adsorbate-free Si(001)-(2x1), band of the P-H stretch of PH2 bonded to Si (2 modes per cell) at the reacting site after the step PH3(g) → PH2* + H* (at the two atoms of one dimer (bare Si and bare Si)), 2.4 nm² cell | rev-vdW-DF2 (remark: the product may have lower forms) | intensity-weighted band center in the harmonic approximation 2263 1/cm
α-cristobalite SiO2(101) with 4.9 NH2 per nm², band of the symmetric N-H stretch of weakly hydrogen-bonded NH2 bonded to Si (the higher in wavenumber of 2 such; 4 modes per cell), 1.6 nm² cell | rev-vdW-DF2 (remark: such values missed their lab check in r2SCAN+rVV10; one of several forms of this termination) | intensity-weighted band center in the harmonic approximation 3342 1/cm
β-trisilicon tetranitride (space group P6<sub>3</sub>/m), silicon on the nitrogen site paired with an aluminum substitutional on silicon, charge +2, C1 symmetry, local vibrational mode: the 2nd highest of 3, mostly of atoms other than the defect's Al, in a phonon gap | HSE06 at r2SCAN's lattice (remark: its lab check passed, but had no case like this) | harmonic wavenumber 785 1/cm